DFT results

## InS [Pnnm, #58]
r2SCAN results
hole conductivity effective mass (directional harmonic mean): 0.554 mₑ

## Cu3PS4 [I-42m]
PBEsol results
elastic modulus C33: 122.2 GPa
elastic modulus C44: 49.88 GPa
Poisson's ratio (Voigt–Reuss–Hill average): 0.327
polycrystalline longitudinal sound velocity: 5.735 km s⁻¹
S-wave velocity of the polycrystalline material: 2.905 km s⁻¹
elastic-constant Debye temperature T_D: 378.5 K

## MoTiSSe3 [Pm, #6]
vdW-DF2 results
remark: doubtful: it includes the strain energy of another functional's geometry
formation energy from the elements: -0.8 eV per atom

## Sr2Zn7Al [P-4m2]
SevenNet-0 (machine-learned potential) results
volume: 21 Å³ per atom